Computed values

compound  symmetry  case  method  result
TaNbO5  C2/m  -1% uniaxial strain along [010]  PBE  largest Nb–ligand distance in the first coordination shell 2.244 Å; mean ε$_{trans}$ 0.210 %
orthorhombic NbW  Cmmm, #65  at 9 GPa  PBE  largest Nb–ligand distance in the first coordination shell 2.779 Å; relative change in volume ΔV/V$_{0}$ -3.498 %